Calculated properties

SrAg2CuF6 in P21/c
functional: r2SCAN+U
electrons per atom (filled shells, Ag 4d): 9.9
band centre from the valence band top (filled shells, Ag 4d): -0.93 eV
electrons per atom (filled shells, Cu 3d): 9.1
band centre from the valence band top (filled shells, Cu 3d): -3.61 eV
electrons per atom (filled shells, F 2p): 5.7
band centre from the valence band top (filled shells, F 2p): -3.72 eV